Calculated properties

Task: estimate the optB88-vdW//r2SCAN+rVV10 result for the reaction O-H* + HfCpCl3 → O-Hf(C5H5)Cl2* + HCl (HfCpCl3 = trichloro(cyclopentadienyl)hafnium) at a full inhibitor layer of bis(dimethylamino)dimethylsilane (bound by SiMe2(NMe2)2 + H* → SiC4H12N* + C2H7N; 2.1 per nm²) on OH-terminated amorphous SiO2 (4.1 OH nm⁻²) (1.45 nm² cell) (remark: not checked against measurements; one patch of a glass that a learned potential made; the slab has a lower form).
Answer: TS energy relative to separated reactants 0.18 eV, activation energy from the adsorbed state 1.18 eV, ΔE‡ shift of the TS level by the inhibitor (inhibited − uninhibited, best site on each) 0.72 eV, reaction energy to the adsorbed products, relative to the separated reactants 0.15 eV and ΔE_rxn (separated reactants → separated products) 0.29 eV

Task: estimate the HSE06-D3(BJ)//r2SCAN+rVV10 result for the reaction O-[C4H12NSi]* + Hf(NMe2)4 → O-Hf(NMe2)3* + [C4H12NSi]NMe2 (Hf(NMe2)4 = tetrakis(dimethylamido)hafnium) at a full inhibitor layer of bis(dimethylamino)dimethylsilane (bound by SiMe2(NMe2)2 + H* → SiC4H12N* + C2H7N; 2.0 per nm²) on beta-Si3N4 (0001) with 6.0 OH and 6.0 NH groups per nm² (1.50 nm² cell) (remark: not checked against measurements; from a constrained structure, not a true saddle; the slab has a lower form).
Answer: TS energy relative to separated reactants 3.03 eV and activation energy from the adsorbed state 3.69 eV

Q: What does r2SCAN+rVV10 give for the reaction MoCl5 → MoCl4* + Cl* at a full inhibitor layer of butylamine (bound by BuNH2 → C4H10N* + ½ H2; 6.1 per nm²), less one molecule per cell, on clean W(110) (1.48 nm² cell) (remark: not checked against measurements; other bonds change too; the inhibitors move aside, over an unknown barrier; the top may be a constrained point on the way into the layer)?
A: The TS energy relative to separated reactants is -0.95 eV and the ΔE‡ shift of the TS level by the inhibitor (inhibited − uninhibited, best site on each) is 5.81 eV.

Task: estimate the optB88-vdW//r2SCAN+rVV10 result for the reaction Ru(EtCp)2 → C14H17Ru* + H* (by C-H scission; Ru(EtCp)2 = bis(ethylcyclopentadienyl)ruthenium) at a full inhibitor layer of trichloro(propyl)silane (bound by Si(nPr)Cl3 → SiC3H7Cl* + 2 Cl*; 1.3 per nm²) on clean Ru(0001) (1.57 nm² cell) (remark: not checked against measurements; from a constrained structure, not a true saddle; the inhibitors move aside, over an unknown barrier).
Answer: TS energy relative to separated reactants -0.93 eV, activation energy from the adsorbed state 0.55 eV and ΔE‡ shift of the TS level by the inhibitor (inhibited − uninhibited, best site on each) 0.75 eV